Computed values

According to DFT-PBE, monoclinic Y2TaSbO8 [P2] has a ΔH_mix relative to YTaO4 (P2/c) and YSbO4 (P2/c) of -1.022 meV/atom.